trigonal Mg1 O2 Zn1 (space group P3m1), Cu dopant on a Zn site (Cu(Zn)) (site 2 of 2), 1 in 8 by PBE+D3(BJ) => calculated widest gap near the Fermi level 0.835 eV, calculated gap between filled and empty levels 0.000 eV [expt.: Mg0.5Zn0.5O (alloy): band gap 4.5 eV (film)]
rhombohedral Hf1 Li2 O6 W1 (space group R3), Pd dopant on a Li site (Pd(Li)) (3-fold site), 1 in 8 by PBE => calculated widest gap near the Fermi level 0.649 eV, calculated gap between filled and empty levels 0.000 eV
Ba2ZrHfO6 (space group P4/mmm), Cl substituting for O (next to 1 Hf and 1 Zr), 16.7% Cl by PBEsol => calculated widest gap near the Fermi level 2.205 eV, calculated gap between filled and empty levels 0.000 eV
orthorhombic Al1 In1 N4 Sc2 (space group Pmm2) by PBEsol => calculated widest gap near the Fermi level 1.206 eV, calculated gap between filled and empty levels 1.206 eV
rhombohedral Au1 O2 Rb3 (space group R-3c) by PBE0@PBE => calculated widest gap near the Fermi level 4.099 eV, calculated gap between filled and empty levels 4.099 eV
ScInN2 (space group P2/m), neutral Sc-on-In antisite (site 1 of 2), 24-atom cell by HSE06 => calculated widest gap near the Fermi level 2.666 eV, calculated gap between filled and empty levels 2.666 eV
monoclinic S2 Se3 Te1 Zn6 (space group Pm), neutral S vacancy (V(S)) (site 2 of 2), 24-atom cell by PBE0@PBE => calculated widest gap near the Fermi level 2.518 eV, calculated gap between filled and empty levels 2.518 eV
aluminum arsenide by LDA => calculated widest gap near the Fermi level 1.571 eV, calculated gap between filled and empty levels 1.571 eV [expt.: band gap 2.16 eV (approximate)]
monoclinic Ge1 Si9 (space group Cm) by r²SCAN (remark: doubtful: the k-points may have missed a band edge, or a crossing of bands) => calculated widest gap near the Fermi level 0.844 eV, calculated gap between filled and empty levels 0.844 eV
hexagonal Mo3 S8 W1 (space group P-6m2) by optB86b-vdW => calculated widest gap near the Fermi level 0.867 eV, calculated gap between filled and empty levels 0.867 eV
cubic Si7 Sn1 (space group P-43m), neutral Si-on-Sn antisite defect (Si(Sn)), 32-atom cell by HSE06@PBE => calculated widest gap near the Fermi level 0.897 eV, calculated gap between filled and empty levels 0.897 eV
InGa3Al2N6 (space group Cm), Mn substituting for Al (site 1 of 2), 16.7% Mn by PBE (remark: doubtful) => calculated widest gap near the Fermi level 0.531 eV
monoclinic Al4 O8 Si1 (space group C2/m) by PBE => calculated widest gap near the Fermi level 4.401 eV, calculated gap between filled and empty levels 4.401 eV [expt.: Al4 O8 Si1 (mullite, Pbam): band gap 7.7 eV (single crystal, 2:1-mullite)]
orthorhombic disilicon dinitride oxide (space group Cmc21), Cl dopant on an O site (Cl(O)), 1 in 6 by PBE+D3(BJ) => calculated widest gap near the Fermi level 3.819 eV, calculated gap between filled and empty levels 0.357 eV
tetragonal K1 La1 O6 Ti2 (space group P4/mmm), neutral K vacancy (V(K)), 40-atom cell by LDA => calculated widest gap near the Fermi level 1.945 eV, calculated gap between filled and empty levels 0.000 eV
rhombohedral scandium aluminate (space group R3c), Sn dopant on an Al site (Sn(Al)), 1 in 8 by LDA => calculated widest gap near the Fermi level 3.318 eV, calculated gap between filled and empty levels 0.087 eV